DFT results

B3LYP-D4/C-PCM with 12 explicit outer waters predicts that the neutral complex [Cd(C2H4NO2)(OH)(H2O)3] in water (octahedral, singlet, ligand bound by 1 amine N and 1 carboxyl O; ligand, in any protonation state: glycinate) has a mean length of the Cd–N bonds to the ligand's amine donors of 2.306 Å, a mean Cd–O_carboxyl distance of 2.423 Å, an average Cd–O(hydroxide) bond length of 2.196 Å, an average cadmium–water bond length of 2.429 Å, a number of hydrogen bonds donated to outer-sphere water molecules of 9 and a hydrogen-bond number NHB (donor: outer waters, acceptor: solute) of 6.